DFT results

1. In2AsTe (102) surface [P4/mmm, no. 123]: r2SCAN (remark: perhaps lowered by a distortion) surface formation energy 0.30 J/m^2
2. MgXe7I8F56 (10-1) surface [C2/m, no. 12]: r2SCAN+rVV10 (remark: perhaps lowered by a distortion) surface formation energy 0.34 J/m^2
3. Cu (111) surface: r2SCAN+rVV10 surface formation energy 1.89 J/m^2 [measured: Cu (Fm-3m): mean surface energy 1.7 J/m² (solid-vapor)]
4. Sc2Ta2C3 (20-1) surface [C2/m, no. 12]: r2SCAN surface formation energy 2.32 J/m^2
5. wurtz-kesterite Li2ZnSnS4 (010) surface: r2SCAN surface formation energy 0.36 J/m^2
6. pyroxene SrCoGe2O6 (110) surface: r2SCAN surface formation energy 0.82 J/m^2
7. La11Y12SbO24(O2)12 (11-1) surface [Cm, no. 8]: r2SCAN (remark: may be polar) surface formation energy 0.92 J/m^2
8. LiSn2Se3 [Immm], (101) surface: r2SCAN+rVV10 surface formation energy 0.42 J/m^2
9. Dy3SiS2 (001) surface [Immm, no. 71]: r2SCAN surface formation energy 1.06 J/m^2
10. Na2ZrO3 (10-1) surface [C2/c, no. 15]: r2SCAN surface formation energy 0.81 J/m^2
11. Ce5Si3 (11-20) surface [P6_3/mcm, no. 193]: r2SCAN surface formation energy 1.05 J/m^2
12. K2Th2Se5 (001) surface [Cmcm, no. 63]: r2SCAN+rVV10 surface formation energy 0.63 J/m^2